Formula; System; Theory; Remark; Result
sapphire (Al2O3); defect pair of substitutional Ge on the Al site and an O interstitial, charge 0, spin 1/2, about C1 symmetry, nucleus: Al with 7 O at 1.85 to 2.15 Å, 1.87 Å from the atom with the most spin; HSE06; "this charge is never the stable one; the isotropic part lacks core polarization"; "principal ²⁷Al hyperfine value (smallest in size) -27.6 MHz; principal ²⁷Al hyperfine value (middle in size) -30.0 MHz; principal ²⁷Al hyperfine value (largest in size) -31.1 MHz"
amorphous In-Ga oxide (In:Ga = 1:5); "O atom (of a hydroxyl; neighbours Ga at 1.98 Å (which has 6 O), In at 2.23 Å (7 O); H at 0.964 Å; 0.96 Å from the defect) at interstitial H (charge -1; as a hydroxyl; nearest metals Ga at 2.6 Å, In at 2.7 Å, Ga at 2.8 Å, Ga at 3.1 Å and Ga at 3.2 Å)"; LAK on r2SCAN geometries; "such values missed their lab check; a learned potential made the glass; metals trap two of the electrons, and in HSE06 such forms are almost never as stable as charge +1; includes a lasting rearrangement of the glass"; "quadrupole coupling C_Q of ¹⁷O -7.52 MHz; field-gradient asymmetry η 0.61"
the aqueous cleavage of the V-O bond of VO(OH)2-OVO(OH)2 (a cluster model of V2O5) by HF2⁻; 3 further explicit waters, etchant at 1 mol/L, a path on which the metal first binds the new group; ωB97M-V/SMD//B3LYP-D4; "this method missed its lab check; includes the metal's uptake of water; the metal may hold too few waters; forms with a further bridge, which can be much lower, were left out"; "Gibbs energy of the first transition state relative to the separated reactants (V-F forms and H transfer, 25 °C) 28.6 kJ/mol; Gibbs energy of the first intermediate relative to the separated reactants (with the bond whole and a new group other than water on the metal, 25 °C) -10.4 kJ/mol; Gibbs energy of the second intermediate relative to the separated reactants (with the bond whole and a new group other than water on the metal, 25 °C) -8.4 kJ/mol; Gibbs energy of the third intermediate relative to the separated reactants (with the bond whole and a new group other than water on the metal, 25 °C) 7.4 kJ/mol"
amorphous Ga-Zn-O with Ga:Zn = 1:1; "Zn atom (bonded to 4 O; 3.51 Å from the defect) at an O vacancy holding two H (charge 0; as two H on metals; the missing O was bonded to 2 Ga and 1 Zn; nearest metals Ga at 1.8 Å, Ga at 1.9 Å, Zn at 2.4 Å, Zn at 2.6 Å and Ga at 3.4 Å)"; r²SCAN; "such values missed their lab check; a learned potential made the glass; includes a lasting rearrangement of the glass"; "quadrupole coupling C_Q of ⁶⁷Zn -16.6 MHz; field-gradient asymmetry η 0.54"
gas-phase oxidative addition IrCp + H2O → IrHCp(OH); -; transition-state theory with Eckart tunneling on ωB97M-V//ωB97X-D3(BJ); "this method missed its lab check on rates; needs a change of spin, so may be far slower; another path, which needs no crossing of spins, may set the rate; overstated, as the saddle lies below the reactants; may be far slower at low pressure; strong spin-orbit coupling is left out"; "log10 of the reaction probability per collision (100 °C, singlet path, high-pressure limit) 0.0; log10 of the reaction probability per collision (200 °C, singlet path, high-pressure limit) -0.3; log10 of the reaction probability per collision (300 °C, singlet path, high-pressure limit) -0.8; log10 of the reaction probability per collision (400 °C, singlet path, high-pressure limit) -1.4"
GaN(0001) having three Ga–NH2 and one Ga–NH3 per four top-layer Ga atoms, with 5.7 Ga–NH2 per nm² then converted to Ga–Br; 1.05 nm² surface cell; r2SCAN+rVV10; "a rebuilt layer, which a real surface needn't reach; the polar slab has an unscreened field"; shift of the vacuum level from the unmodified surface (against the potential deep in the slab) 1.80 eV
HI coadsorbed with acac on Mo(110) (acac preadsorbed at 2.3 nm⁻²); 1.75 nm² cell, acac: acetylacetonate; rev-vdW-DF2; "this method missed its lab check on clean surfaces; the layer has a lower arrangement that the search missed"; adsorption energy (negative if bound) -0.48 eV
F_O in a-Ga2O3; at an O site with original Ga–O bond lengths of 1.83, 1.93 and 1.95 Å; HSE06 (relaxed in HSE06); "a learned potential made the glass; not checked against measurements; one site in one model"; Fermi level, counted upwards from the conduction band minimum, at which the ion takes two electrons and parts into a neutral O vacancy and a distant ion (charge +1) 0.26 eV